Computed values

SnGe2SiO8 (Cmmm, #65), uniaxial strain ∥ [010]: -1.6%; mBJ; hole effective mass m_h* harmonically averaged over directions: 1.742 m_e
Cs5AuO2Te (P4/mmm), -1.5% uniaxial strain along [001]; SCAN+rVV10 (remark: doubtful); hole effective mass m_h* harmonically averaged over directions: 1.887 m_e
Al2K2S3Te (C2, #5); r2SCAN meta-GGA (remark: doubtful); hole effective mass m_h* harmonically averaged over directions: 3.119 m_e
C6H9N3S2 (P21, #4), (001) in-plane biaxial strain of +2.4%, no out-of-plane cell relaxation; rVV10 (remark: doubtful: the cell isn't fully relaxed); hole effective mass m_h* harmonically averaged over directions: 6.137 m_e; strain energy: 0.743 meV/atom; average in-plane normal stress (+ tensile, − compressive): 0.410 GPa
InAuGeS4 (I-4, #82); DFT (PBEsol); hole effective mass m_h* harmonically averaged over directions: 0.356 m_e
C20H18 (C2); r2SCAN+D3(BJ); hole effective mass m_h* harmonically averaged over directions: 3.130 m_e
LaLuAl2O6 (P4/mmm); HSE06 hybrid DFT (remark: doubtful); hole effective mass m_h* harmonically averaged over directions: 0.814 m_e
CsICl6 (R-3, #148); r2SCAN meta-GGA; hole effective mass m_h* harmonically averaged over directions: 2.090 m_e; median optical transition energy: 4.888 eV
C10H2I2O2S2 (P21/c, #14), at 3 GPa; optB88-vdW; hole effective mass m_h* harmonically averaged over directions: 1.337 m_e
MgB4 (Pnma, #62), (001) in-plane biaxial strain of +3.6%, no out-of-plane cell relaxation; DFT (PBEsol) (remark: doubtful: the gap is so narrow that the bands may be inverted); hole effective mass m_h* harmonically averaged over directions: 0.178 m_e
corundum-type In2O3 (R-3c, #167), sheared by +2.25% between the [1-100] and [11-20] axes; r2SCAN+D4 (remark: doubtful); hole effective mass m_h* harmonically averaged over directions: 1.594 m_e
WTl3O3F3 (R3, #146); TASK (remark: doubtful); hole effective mass m_h* harmonically averaged over directions: 3.837 m_e